Task: estimate the PBEsol on HSE06 geometries result for the point defect Ru(Hf) in monoclinic hafnium oxide [P21/c] (charge 0, spin 1, about C1 symmetry, nucleus: Ru with 6 O at 1.92 to 2.19 Å, part of the defect and with the most spin) (remark: transition-metal guests' couplings missed their lab check; the orbital term is left out, and may be large).
Answer: A_iso(¹⁰¹Ru) 45.7 MHz and b(¹⁰¹Ru) [A∥ = a + 2b] 18.3 MHz